DFT results

Zr₂RuGe₂ (100) (P4/mbm), slab thickness = 12.9 Å / r2SCAN+D3(BJ) / electron work function 3.99 eV
AuCu4 (I4/m), (110) surface, 8.3 Å film / r2SCAN+SOC / electron work function 4.36 eV
ZrMoN₂ (101̄0) (P31m), slab thickness = 6.0 Å / PBEsol / electron work function 3.57 eV
CaMgPd, slab model of the (100) surface, thickness ~14 Å, Sn replacing the outermost Mg atoms / PBEsol / electron work function 4.04 eV
HfZrZn₄, slab model of the (100) surface, ~8 Å slab cut parallel to {11-20} of the hexagonal parent structure, with Li occupying the outermost Zn sites / PBEsol / electron work function 3.97 eV
LiTaIrAl (110) (F4̄3m), slab thickness = 6.5 Å / vdW-DF-C09 / electron work function 3.55 eV
Mg₂ZrRh (100) (I4/mmm), slab thickness = 10.7 Å / HISS / electron work function 3.72 eV
YAuCuSi₂ (100) (I4̄m2), slab thickness = 12.1 Å / PBEsol / electron work function 4.27 eV
W₂RuNi, slab model of the (100) surface, thickness ≈ 8 Å, indexed as {110} in the underlying tetragonal cell, Ir substituted for the outermost Ni / r²SCAN / electron work function 4.89 eV
Hf₃ZrC₂Sn₂ (112̄0) (P3m1), slab thickness = 8.3 Å / r2SCAN+D3(BJ)-ATM / electron work function 3.66 eV
YbCu₂Si₂ (100) (I4/mmm), slab thickness = 7.8 Å / HISS / electron work function 4.23 eV
Ca2PtAu (Amm2), (010) surface, 3.9 Å film / rev-vdW-DF2 / electron work function 2.66 eV
RuIr5 (Cmmm), (100) surface, 7.6 Å film / HSE06 / electron work function 5.67 eV
MoPd2 (R-3m), (0001) surface, 13.4 Å film / BLYP / electron work function 3.95 eV
Pt₂B, slab model of the (010) surface, thickness ~8 Å, Pd replacing the outermost Pt atoms / TM / electron work function 4.50 eV
PdZrAs2 (P4/nmm), (101) surface, 14.2 Å film / MS-PBEl / electron work function 4.67 eV
Sc5HfZn6 (Cmmm), (010) surface, 20.9 Å film / mBEEF / electron work function 3.89 eV
RhO2 (Pa-3), (110) surface, 5.1 Å film / r²SCAN / electron work function 5.81 eV
LiTiTe₂ (112̄0) (P3̄m1), slab thickness = 9.7 Å / LDA (remark: doubtful) / electron work function 4.61 eV
FePt₂Ga (100) (I4/mmm), slab thickness = 7.8 Å / LDA / electron work function 5.16 eV
SrLaAgIn, slab model of the (110) surface, ca. 8 Å thick / HSE06 / electron work function 3.16 eV
Zr₂Co₂Sn, slab model of the (100) surface, approximately 11 Å thick, indexed in the ordered unit cell, with Ir on the outermost Co sites / SOGGA / electron work function 3.59 eV
Hf₆CuZn₅ (001) (Immm), slab thickness = 13.8 Å / HSE03 / electron work function 4.39 eV
TiRh₂Al₃ (110) (P4/mmm), slab thickness = 6.2 Å / r²SCAN / electron work function 4.50 eV
Pd₂NiAu (112̄0) (R3̄m), slab thickness = 9.6 Å / PBEsol / electron work function 4.90 eV
FeCo₂Ni (110) (P4mm), slab thickness = 7.0 Å / HSE06 / electron work function 4.25 eV
Y₅CuGa₄ (101) (P4/mmm), slab thickness = 13.7 Å / PBEsol / electron work function 3.62 eV
TiTaCu (100) (P4/nmm), slab thickness = 9.5 Å / r²SCAN / electron work function 3.59 eV
Mn₂AuC (112̄0) (R3̄m), slab thickness = 8.6 Å / WC / electron work function 4.02 eV
KBiTe₂ (101̄0) (R3̄m), slab thickness = 3.9 Å / PBEsol / electron work function 4.21 eV
Au₂Zn₂Al (100) (Cmc2₁), slab thickness = 8.7 Å / HSE06 / electron work function 4.65 eV
CaZr₅N₆ (010) (C2/m), slab thickness = 14.6 Å / PBEsol / electron work function 2.88 eV